Computed values

According to rev-vdW-DF2, a 4-layer stack of GaS in AbbA BaaB AccA CaaC stacking (sites lettered from the bottom, anions in capitals) (remark: not checked against measurements) has an interlayer distance between the facing atomic planes of layers 1 and 2 from the bottom of 3.157 angstrom, an interlayer distance between the facing atomic planes of layers 2 and 3 from the bottom of 3.119 angstrom and an interlayer distance between the facing atomic planes of layers 3 and 4 from the bottom of 3.157 angstrom.